First-principles data

Q: What does r²SCAN give for the potassium actinium chloride KAcCl$_4$ (Fd$\bar{3}$m)?
A: The energy relative to the P4/mmm ordering is 40.80 meV/atom.

Q: What does r²SCAN+SOC give for Ir$_3$CuAl$_4$ intermetallic (I4/mmm) (ordered I4/mmm structure with 42% unlike-atom pairs) (remark: doubtful: it includes the strain energy of another functional's geometry)?
A: The energy relative to the P4/mmm ordering is 5.191 meV/atom.

Q: What does GGA-PBEsol give for the francium cesium platinum hydride FrCsPtH$_2$ (P4/nmm)?
A: The energy relative to the P4/mmm ordering is -0.645 meV/atom.

Q: What does HSE give for Sc$_3$HfAg$_4$ intermetallic (I4/mmm) (ordered I4/mmm structure with 42% unlike-atom pairs) (remark: doubtful: it includes the strain energy of another functional's geometry)?
A: The energy relative to the P4/mmm ordering is -1.642 meV/atom.

Task: estimate the HSE result for ZrNbZn6 (Amm2) (remark: doubtful: it includes the strain energy of another functional's geometry).
Answer: energy relative to the P4/mmm ordering 1.486 meV/atom